First-principles data

Y6AlTe3Se2 (C2/m)
functional: r2SCAN+rVV10
imaginary part of the dielectric constant due to interband transitions at 3 eV: 4.8
imaginary part of the dielectric constant due to interband transitions at 5 eV: 7.8

SnAuNa4 (Fmmm)
functional: r²SCAN
imaginary part of the dielectric constant due to interband transitions at 3 eV: 7.1
imaginary part of the dielectric constant due to interband transitions at 5 eV: 3.0

AlGaBa3Ge2 (Imm2)
functional: r²SCAN
imaginary part of the dielectric constant due to interband transitions at 0.5 eV: 5.5
imaginary part of the dielectric constant due to interband transitions at 0.75 eV: 7.7
imaginary part of the dielectric constant due to interband transitions at 1 eV: 11
imaginary part of the dielectric constant due to interband transitions at 1.25 eV: 12
imaginary part of the dielectric constant due to interband transitions at 1.5 eV: 12
imaginary part of the dielectric constant due to interband transitions at 2 eV: 14

PtMo2 (C2/m)
functional: r²SCAN
imaginary part of the dielectric constant due to interband transitions at 3 eV: 27
imaginary part of the dielectric constant due to interband transitions at 5 eV: 12